Simulation summary

- AuAgPd6In4 in P3m1: DFT (PBEsol) k at 589 nm 3.103, k at 193 nm 1.705
- Cd2 Cu1 Ga1 S4 in Pmn2$_1$: evGW@r²SCAN (remark: doubtful) k at 589 nm 0.235
- As1 Bi1 Ca2 O1 Sr2 in I4mm, (110)-plane biaxial strain: +3%: DFT (PBEsol) (remark: doubtful) k at 589 nm 0.899
- Co3 Ir1 P4 Ti4 in P$\bar{4}$3m, in the unit cell of Ti$_4$Co$_3$IrAs$_4$: r2SCAN meta-GGA (remark: doubtful: two programs disagree under PBEsol) k at 589 nm 0.744